rhombohedral graphite (C) [R-3m], O substituting for C, 1 in 32 / MACE-MPA-0 (machine-learned potential) (remark: doubtful: it includes the strain energy of another functional's geometry) / substitutional energy 2.75 eV
BiSI [Pnma], (010) surface, 6.2 Å film / DFT (PBE) / specific surface energy 0.31 J m-2